G0W0@ωB97X-D3(BJ)//ωB97X-D3(BJ) predicts that gaseous InMe2(iPr) (name: isopropyldimethylindium) (remark: not checked against measurements) has an electron binding energy of occupied level 2, numbered downward from the highest with degenerate levels taken together of 9.2 eV, an electron binding energy of occupied level 3, numbered downward from the highest with degenerate levels taken together of 11.9 eV, an electron binding energy of occupied level 4, numbered downward from the highest with degenerate levels taken together of 11.9 eV, an electron binding energy of occupied level 5, numbered downward from the highest with degenerate levels taken together of 12.4 eV, an electron binding energy of occupied level 6, numbered downward from the highest with degenerate levels taken together of 13.5 eV and an electron binding energy of occupied level 7, numbered downward from the highest with degenerate levels taken together of 13.9 eV.
G0W0@ωB97X-D3(BJ)//ωB97X-D3(BJ) gives gaseous InMe2(hfac) (name: (hexafluoroacetylacetonato)dimethylindium) (remark: not checked against measurements) an electron binding energy of occupied level 2, numbered downward from the highest with degenerate levels taken together of 10.4 eV, an electron binding energy of occupied level 3, numbered downward from the highest with degenerate levels taken together of 11.0 eV, an electron binding energy of occupied level 4, numbered downward from the highest with degenerate levels taken together of 11.3 eV, an electron binding energy of occupied level 5, numbered downward from the highest with degenerate levels taken together of 12.9 eV, an electron binding energy of occupied level 6, numbered downward from the highest with degenerate levels taken together of 14.1 eV and an electron binding energy of occupied level 7, numbered downward from the highest with degenerate levels taken together of 14.2 eV.
G0W0@ωB97X-D3(BJ)//ωB97X-D3(BJ) predicts that gaseous InOBr (name: bromooxoindium) (remark: not checked against measurements) has an electron binding energy of occupied level 2, numbered downward from the highest with degenerate levels taken together of 11.2 eV, an electron binding energy of occupied level 3, numbered downward from the highest with degenerate levels taken together of 12.0 eV, an electron binding energy of occupied level 4, numbered downward from the highest with degenerate levels taken together of 14.2 eV, an electron binding energy of occupied level 5, numbered downward from the highest with degenerate levels taken together of 23.6 eV, an electron binding energy of occupied level 6, numbered downward from the highest with degenerate levels taken together of 25.1 eV and an electron binding energy of occupied level 7, numbered downward from the highest with degenerate levels taken together of 26.1 eV.
G0W0@ωB97X-D3(BJ)//ωB97X-D3(BJ) predicts that gaseous AlMe2(CH2SiMe3) (name: dimethyl(trimethylsilylmethyl)aluminium) (remark: not checked against measurements) has an electron binding energy of occupied level 2, numbered downward from the highest with degenerate levels taken together of 10.0 eV, an electron binding energy of occupied level 3, numbered downward from the highest with degenerate levels taken together of 10.8 eV, an electron binding energy of occupied level 4, numbered downward from the highest with degenerate levels taken together of 11.4 eV, an electron binding energy of occupied level 5, numbered downward from the highest with degenerate levels taken together of 12.8 eV, an electron binding energy of occupied level 6, numbered downward from the highest with degenerate levels taken together of 13.5 eV and an electron binding energy of occupied level 7, numbered downward from the highest with degenerate levels taken together of 13.7 eV.
G0W0@ωB97X-D3(BJ)//ωB97X-D3(BJ) predicts that gaseous InBr3(NCMe) (name: (acetonitrile)tribromoindium) (remark: not checked against measurements) has an electron binding energy of occupied level 2, numbered downward from the highest with degenerate levels taken together of 10.2 eV, an electron binding energy of occupied level 3, numbered downward from the highest with degenerate levels taken together of 10.6 eV, an electron binding energy of occupied level 4, numbered downward from the highest with degenerate levels taken together of 11.4 eV, an electron binding energy of occupied level 5, numbered downward from the highest with degenerate levels taken together of 13.2 eV, an electron binding energy of occupied level 6, numbered downward from the highest with degenerate levels taken together of 14.5 eV and an electron binding energy of occupied level 7, numbered downward from the highest with degenerate levels taken together of 16.9 eV.
G0W0@ωB97X-D3(BJ)//ωB97X-D3(BJ) gives gaseous SnBr2 (name: tin dibromide) (remark: not checked against measurements) an electron binding energy of occupied level 2, numbered downward from the highest with degenerate levels taken together of 10.3 eV, an electron binding energy of occupied level 3, numbered downward from the highest with degenerate levels taken together of 10.6 eV, an electron binding energy of occupied level 4, numbered downward from the highest with degenerate levels taken together of 11.3 eV, an electron binding energy of occupied level 5, numbered downward from the highest with degenerate levels taken together of 12.1 eV, an electron binding energy of occupied level 6, numbered downward from the highest with degenerate levels taken together of 15.6 eV and an electron binding energy of occupied level 7, numbered downward from the highest with degenerate levels taken together of 23.7 eV.
G0W0@ωB97X-D3(BJ)//ωB97X-D3(BJ) gives gaseous Al(allyl)Me2 (name: (allyl)dimethylaluminium) (remark: not checked against measurements) an electron binding energy of occupied level 2, numbered downward from the highest with degenerate levels taken together of 10.0 eV, an electron binding energy of occupied level 3, numbered downward from the highest with degenerate levels taken together of 10.9 eV, an electron binding energy of occupied level 4, numbered downward from the highest with degenerate levels taken together of 12.8 eV, an electron binding energy of occupied level 5, numbered downward from the highest with degenerate levels taken together of 13.4 eV, an electron binding energy of occupied level 6, numbered downward from the highest with degenerate levels taken together of 13.8 eV and an electron binding energy of occupied level 7, numbered downward from the highest with degenerate levels taken together of 14.9 eV.